With MACE-MPA-0 (machine-learned potential), we obtain for Hf₂FeIr₂CuGa₂ (space group No. 115) an isotropic shear modulus μ (Hill approximation) of 43.47 GPa, a Young's modulus E in the Hill approximation of 120.3 GPa, a stiffness matrix element C11 of 261.3 GPa, a stiffness matrix element C12 of 103.0 GPa, a stiffness matrix element C13 of 158.4 GPa and a stiffness matrix element C33 of 188.3 GPa.
With r2SCAN, we obtain for RbLi₂SbSe₄ (space group No. 121) an a-axis length of 7.150 Å and a lattice parameter c of 8.977 Å.
Calculations on a sheet of WSnS₂Se₂ (space group No. 8) (1 layer) with r2SCAN-L yield a DOS within ~0.2 eV of EF of 0.316 states/eV per atom.
Calculations on MgIrGe (space group P-62m) with SevenNet-0 (machine-learned potential) yield a lowest zone-center optical phonon frequency (negative if imaginary) of 61.58 cm^-1.
Calculations on the CrAl₂ (001) surface (space group No. 141) (5.8 Å film) with PBEsol yield a magnetic moment of 0.84 μB per atom.
Calculations on delafossite AgInO2 (space group R-3m) with r2SCAN+D3(BJ) yield a theoretical widest band gap in the vicinity of the Fermi level of 0.738 eV and a theoretical electronic gap between occupied and empty levels of 0.738 eV. As measured, it has a band gap of 1.92 eV (α, delafossite).
Calculations on the Sc₅RuPd₄ (110) surface (space group No. 123) (4.6 Å film) with BEEF-vdW yield a workfunction of 3.70 eV.
With LDA, we obtain for VSnPt₂Se₈ (space group No. 12) a DOS within ~0.4 eV of EF of 0.480 states/eV per atom and a maximum spin magnetic moment on a single atom of 1.379 Bohr magnetons.
Calculations on a neutral N interstitial in YScInN₃ (space group No. 10) (24-atom cell) with r2SCAN yield a greatest distance moved by any host atom of 0.618 Å.
With LAK, we obtain for Al-site Hf in B2 RuAl (space group No. 221) (1 in 16) a DOS within ~0.4 eV of EF of 0.712 states/eV per atom.
Calculations on the ordered Cd₀.₈Hg₀.₂Se (112̄0) surface (space group No. 160) (6.5 Å film) with r2SCAN yield a theoretical smallest valence-to-conduction band gap at the same k-point of 1.603 eV.
With r2SCAN, we obtain for InGa₂Y₃N₆ (space group No. 38) a mean atomic volume of 15.0 Å³ per atom.
Calculations on a neutral Ga vacancy (site 6 of 6) in Ga6PAs2Sb3 (space group P1) (24-atom cell) with revTPSS yield a theoretical electronic gap between occupied and empty levels of 0.000 eV.
With r2SCAN, we obtain for Sr₂FeGa₃ (space group No. 194) (remark: not the ground state) a DOS within ~0.4 eV of EF of 0.492 states/eV per atom, a near-EF spin polarization of -22.09 % and a maximum spin magnetic moment on a single atom of 3.051 Bohr magnetons.
Calculations on NaPdO₆I (space group No. 149) with PET-OMat-S (machine-learned potential) yield a mean atomic volume of 13.7 Å³ per atom.
Calculations on S-site Br (site 1 of 2) in ordered PbS₀.₄Se₀.₂Te₀.₄ (space group No. 5) (1 in 6) with HSE06 yield a theoretical widest band gap in the vicinity of the Fermi level of 0.754 eV and a theoretical electronic gap between occupied and empty levels of 0.000 eV.
With optB88-vdW, we obtain for the Mo₂C (010) surface (space group No. 58) (7.8 Å film) a workfunction of 3.34 eV. As measured, Mo2C (phase not stated) has a work function of 4.74 eV.
Calculations on TiRh2Ge (space group I4/mmm) with LDA (VWN) yield a DOS within ~0.4 eV of EF of 0.548 states/eV per atom.
With SCAN0, we obtain for ordered RhAsTe₀.₂₅Se₀.₇₅ (space group No. 146) a theoretical VBM–CBM gap of 2.14 eV.
Calculations on the (001) surface of YPdAl (space group Pnma) (7.7 Å film) with MS1 yield a DOS within ~0.2 eV of EF of 0.761 states/eV per atom.
Calculations on Nb₁₃Au₃ (space group No. 47) with SOGGA yield a DOS within ~0.4 eV of EF of 1.062 states/eV per atom.
Calculations on a neutral Sc-site vacancy (site 1 of 4) in ordered Sc₀.₆₂₅Al₀.₃₇₅N (space group No. 99) (32-atom cell) with HSE06 (remark: doubtful) yield a theoretical widest band gap in the vicinity of the Fermi level of 1.195 eV, a total spin moment ms of the cell of 0.250 Bohr magnetons and a maximum spin magnetic moment on a single atom of 0.159 Bohr magnetons.
Calculations on Cu-site Pt in MgLaCu₂Si₂ (space group No. 12) (1 in 8) with r2SCAN yield an a-axis length of 7.203 Å, a cell length b of 4.158 Å, a lattice parameter c of 7.168 Å, a ⟨d⟩ from the doped site to its 7 NNs of 2.589 Å and a relative change in mean atomic volume of 0.754 %.
Calculations on cubic Mg₂Ge with OFR2 yield a mean atomic volume of 21.0 Å³ per atom.